Simulation summary

* PtZnIn(110) (F-43m, no. 216), 4.3 Å thick layer: HSE06 average DOS within approximately ±0.2 eV of the Fermi level 0.285 states/eV per atom
* Ta2Al3 (Fdd2), (100) surface, 9.1 Å film: BEEF-vdW average DOS within approximately ±0.2 eV of the Fermi level 0.411 states/eV per atom
* Ba2LaO3 (Immm): r²SCAN average DOS within approximately ±0.2 eV of the Fermi level 0.265 states/eV per atom
* Ir4Al(101) (I4/m, no. 87), 9.7 Å thick layer: LDA average DOS within approximately ±0.2 eV of the Fermi level 0.922 states/eV per atom
* Hf3FeRh2 (P4/mmm, no. 123): HSE06 average DOS within approximately ±0.2 eV of the Fermi level 0.448 states/eV per atom, DOS spin polarization near EF 33.86 %, largest on-site spin moment 1.992 Bohr magnetons
* Cs2HgBr (Cmcm), (001) surface, 10.3 Å film: r²SCAN+SOC average DOS within approximately ±0.2 eV of the Fermi level 0.406 states/eV per atom
* Mn3Si4(001) (I4/mmm, no. 139), 9.2 Å thick layer: HSEsol average DOS within approximately ±0.2 eV of the Fermi level 0.217 states/eV per atom, DOS spin polarization near EF -10.42 %, largest on-site spin moment 1.030 Bohr magnetons
* Ti2In(010) (Cmcm, no. 63), 14.4 Å thick layer: HSE06 average DOS within approximately ±0.2 eV of the Fermi level 0.759 states/eV per atom
* Zr2InN(001) (Cmcm, no. 63), 6.9 Å thick layer: r²SCAN+SOC average DOS within approximately ±0.2 eV of the Fermi level 0.647 states/eV per atom
* Zr2Ta2WC5(100) (C2/m, no. 12), 13.8 Å thick layer: r²SCAN+SOC average DOS within approximately ±0.2 eV of the Fermi level 0.277 states/eV per atom
* Zr4N5(100) (I4/m, no. 87), 3.6 Å thick layer: r²SCAN average DOS within approximately ±0.2 eV of the Fermi level 0.181 states/eV per atom
* ScZrIn(10-10) (P6_3/mmc, no. 194), 4.3 Å thick layer: HSEsol+SOC (remark: doubtful: the cells may differ in a second way, such as a distortion that only some of them made, so their differences needn't come from the stated change) average DOS within approximately ±0.2 eV of the Fermi level 1.056 states/eV per atom